the reaction Mo((CH3)3CN)2Cl2* → Mo((CH3)3CN)2Cl* + Cl* on Mo(110) precovered with 14.3 Al per nm², 1.75 nm² cell by RPBE//rev-vdW-DF2 (remark: the top lies below the separated reactants or products) → ETS relative to the gas-phase reactant -0.19 eV
CH3CH2OH* dissociation to CH3CHOH* and H* on the Ir(111) surface with 1.9 preadsorbed EtCp ligands per nm², simulation cell of 1.61 nm² in the surface plane by optB88-vdW//rev-vdW-DF2 (remark: the same calculation in rev-vdW-DF2 missed its lab check on clean surfaces' barriers; any barrier to entering the layer is left out) → ETS relative to the gas-phase reactant -0.01 eV
*CH3CH(CH3)OH → *CH3CH(CH2)OH + *H on CH2CHCH2*-precovered Ru(0001), 2.9 CH2CHCH2* nm⁻², simulation cell of 1.02 nm² in the surface plane by r2SCAN+rVV10//rev-vdW-DF2 (remark: the same calculation in rev-vdW-DF2 missed its lab check on clean surfaces' barriers; any barrier to entering the layer is left out) → ETS relative to the gas-phase reactant -0.09 eV
the reaction N2H4* → 2 NH2* on Rh(211) precovered with 1.7 (Cp) per nm², 1.78 nm² cell by RPBE//rev-vdW-DF2 (remark: the search may have missed a lower arrangement of the layer; any barrier to entering the layer is left out) → ETS relative to the gas-phase reactant -0.33 eV